Calculated properties

With PBEsol+U, we obtain for Mg$_2$PbO$_4$ in Fd$\bar{3}$m, No. 227 a volume per atom of 11.9 Å3/atom.

With PET-OMat-S (machine-learned potential), we obtain for Hf$_2$PdSi$_2$ in Immm, No. 71 a volume per atom of 16.7 Å3/atom.

With r²SCAN, we obtain for Nb$_2$Fe$_3$Sn$_2$ in R3m, No. 160 a volume per atom of 15.5 Å3/atom.

With optB88-vdW, we obtain for BaSrLaTaO6 in Cm a volume per atom of 15.9 Å3/atom.